DFT results

NaCaAs (P4/nmm) | HSE06 | calculated smallest direct band-gap energy E_g,dir: 1.60 eV